r²SCAN run on (001)-oriented cobalt aluminide surface (C2/m, monoclinic), 11.6 Å film finished: net moment = 0.5 μB per atom
MACE-MPA-0 (machine-learned potential) run on MoPb2 (P6422) finished: elastic constant C44 = 36.14 GPa, Poisson's ratio (Hill average) = 0.310, longitudinal speed of sound in a polycrystal = 2.998 km/s, transverse speed of sound in a polycrystal = 1.572 km/s, elastic Debye temperature = 185.3 K
GGA-PBE run on (100)-oriented PtPdSi2 surface (Pmn2_1, orthorhombic), 7.1 Å film finished: density of states within about 0.2 eV of the Fermi level = 0.382 states/eV per atom
GGA-PBEsol run on Sr2ZrTiO6 (I4/m), (100) surface, 11.2 Å film finished: surface energy = 1.1 J/m²
MACE-MPA-0 (machine-learned potential) run on post-perovskite calcium iridate, neutral vacant Ca site, 30-atom cell, from the pure elements finished: defect formation energy = 5.7 eV
PBE+D3 run on bismuth telluride (R-3m, rhombohedral), two-dimensional structure, 2 layers finished: ionization potential = 5.0 eV [experimental value: Bi2Te3 (R-3m): ionisation energy = 5.3 eV (photoemission threshold)]
GGA-PBE run on ScIn2GaO6 (P-6m2), (11-20) surface, 5.1 Å film finished: surface energy = 1.1 J/m²
GGA-PBE run on (111)-oriented L12 Fe3Pt surface (Pm-3m, cubic), 8.5 Å film finished: net moment = 2.2 μB per atom
mBJ run on wurtzite aluminum phosphide (P6_3mc, hexagonal), neutral vacant Al site, 36-atom cell (remark: doubtful) finished: net spin moment of the cell = 3 μB
r²SCAN run on (001)-oriented Cu3Al surface (Pmmn, orthorhombic), 9.1 Å film finished: work function = 4.6 eV
GGA-PBEsol run on SnGe6C (P3m1, trigonal), Sb on the Sn site, 1 in 4 finished: substitution energy = 1.0 eV
rVV10 run on ThS3 (P2_1/m, monoclinic) (remark: doubtful) finished: hole mass (harmonic mean over directions) = 1.509 m_e
rigid-ion Morse (force field) run on ordered Mg0.5Zn0.5O (P3m1, trigonal) finished: volume = 12 Å³ per atom
HSE06@PBE run on (010)-oriented GaAl2As3 surface (Imm2, orthorhombic), 12.1 Å film finished: calculated band gap = 1.7 eV
HSE06@PBE run on WMo3S3Te5 (Cm), neutral Mo vacancy (site 3 of 3), 24-atom cell finished: calculated widest gap near the Fermi level = 0.685 eV, calculated gap between filled and empty levels = 0.685 eV
r²SCAN run on In2AlP2As (P3m1, trigonal), neutral vacant In site (next to 1 As and 3 P), 24-atom cell (remark: doubtful) finished: net spin moment of the cell = 0.445 μB, largest spin moment on one atom = 0.047 μB
PBE+D3(BJ) run on Ga2Te2ClI (P2/m), sheet, 1 layer finished: energy of formation = -0.6 eV per atom
r2SCAN+D3(BJ) run on perovskite barium stannate finished: calculated band gap = 1.5 eV [experimental value: band gap = 3.1 eV (perovskite)]
r²SCAN run on RuIrCo (P3m1, trigonal), neutral vacant Ir site, 27-atom cell, from the pure elements (remark: doubtful: it includes the strain energy of another functional's geometry) finished: defect formation energy = 1.8 eV
GGA-PBEsol run on fcc cobalt, substitutional Mn, 1 in 27 finished: lattice constant a = 3.472 Å, mean distance from the doped site to its 12 nearest neighbours = 2.483 Å, change in volume per atom = 0.814 %
GGA-PBE run on LiSr2CoN2 (P4_2/mnm, tetragonal) finished: largest spin moment on one atom = 1.478 μB
GGA-PBE run on sodium bismuth sulfide, (11-20) surface slab, about 8 Å thick ({110} on the underlying cubic axes), with Sb for the outermost Bi finished: ionization potential = 4.8 eV
GGA-PBEsol run on (010)-oriented cobalt monoboride surface (Pnma, orthorhombic), 4.6 Å film finished: surface energy = 3.5 J/m²
revPBE run on C40 TaSi2 (P6422), (0001) surface, 4.4 Å film finished: density of states within about 0.2 eV of the Fermi level = 0.598 states/eV per atom